C5H9NSe3S [P1] by SCAN (remark: doubtful: it includes the strain energy of another functional's geometry) => ΔHf 0.01 eV per atom
InGa3Al4N8 [P3m1], +2.25% uniaxial strain along [0001] by r2SCAN => harmonic average of the effective mass of holes over crystal directions 0.773 m_0, strain-induced change in total energy 6.327 meV per atom, uniaxial normal stress (compression negative) 8.008 GPa
CdHg2Zn2S5 [R3m] by r2SCAN => ΔHf -0.62 eV per atom
V2N [P42/mnm] by GFN1-xTB (tight binding) => wavenumber of the lowest-lying optical phonon at the Brillouin zone centre (negative if imaginary) -139.3 cm^-1
CO2 [Pbcn] by DD-r²SCANH => computed E_gap 11.93 eV
Zr2S3Se [Cm] by r²SCAN+D3(BJ) => ΔHf -1.46 eV per atom
W2AlInS8 [C2/m], C2/m order with 0% unlike pairs by SevenNet-0 (machine-learned potential) => ΔE relative to the Cm configuration 9.031 meV per atom
Cs3InF6 [I4/mmm], on the lattice of Cs3TlF6 by PBEsol => strong-absorption onset (α = 10 μm⁻¹) 6.121 eV, R(589 nm) 4.647 %, index of refraction n for 589 nm light 1.550, extinction coefficient at 589 nm 0.000, index of refraction n for 193 nm light 1.837, extinction coefficient at 193 nm 0.227
In2AlF6 [C2/m] by r2SCAN => index of refraction n for 193 nm light 1.700, extinction coefficient at 193 nm 1.049
La2GeCl2 [R-3m] by HSE06+D3 => computed direct gap Eg,dir 0.944 eV, harmonic average of the effective mass of holes over crystal directions 0.734 m_0
SnSi3O8 [Cmmm] by QSGW => computed E_gap 7.10 eV
ZrSn3S8 [P3m1] by rev-vdW-DF2 => ΔHf -0.81 eV per atom
SrNb2S6 [P-31m] by HSE06 => computed direct gap Eg,dir 1.855 eV, median optical transition energy 3.910 eV
LaHfBiO6 [P312] by PBEsol => static εr 19.4
CsKSe [P4/nmm], on the lattice of CsTlSe by PBEsol => effective mass of electrons 0.27 m_0
AsF3 [P63/mmc] by HSE06 => V/N 10.6 Å³/atom
Fr2NaLiS2 [P-4m2] by PBEsol => Debye temperature from elastic constants 165.2 K
RhCu5 [R32] by optB88-vdW (remark: doubtful: it includes the strain energy of another functional's geometry) => ΔHf 0.04 eV per atom
Sn2Pb2SSe3 [P3m1], at 1.5 GPa by r2SCAN => (V − V0)/V0 -4.404 %
Mg4CuS5 [Immm] by r2SCAN => volumetric mass density 3.140 g/cm³, average nearest-neighbour interatomic distance 2.541 Å, length of lattice vector a 3.640 Å, b lattice parameter 5.106 Å, c-axis lattice parameter 18.27 Å, average nearest-neighbor distance at the 6-coordinate S site 2.571 Å
Ba8Cu3Au3Zn2 [P1] by HSE06 => computed E_gap 0.00 eV
Hf4BP3 [Pm-3m], at 4.5 GPa by r2SCAN => length of lattice vector a 5.087 Å, volumetric mass density 10.32 g/cm³, average nearest-neighbour interatomic distance 2.543 Å, minimum distance from P to its nearest neighbors 2.543 Å, largest P–ligand distance in the first coordination shell 2.543 Å, (V − V0)/V0 -2.627 %
chalcopyrite MgSiP2 by r2SCAN => ΔHf -0.53 eV per atom
TaCoNiGa [F-43m], on the lattice of TaCoNiAl by BLYP => magnetic moment per atom 0.13 μB/atom